Computed values

Calculations on interstitial-type H defect near the boundary of non-crystalline HfO2 on non-crystalline Al2O3 (1.9 Å from interface 1 in a-Al2O3, bonded to 1 O for q = +1 and to 2 Al for q = -1) with HSE06 (remark: one site in one model; one charge is only metastable; the H stays a proton, with its electrons on the stack's own atoms; this method missed its lab check) yield a +1/0 CTL referenced to the VBM of amorphous HfO2 of 5.46 eV, a thermodynamic transition level (+1/0), energy below the conduction band minimum of amorphous HfO2 of 0.10 eV, a +1/0 CTL referenced to the VBM of amorphous Al2O3 of 5.54 eV and a thermodynamic transition level (+1/0), energy below the conduction band minimum of amorphous Al2O3 of -0.10 eV.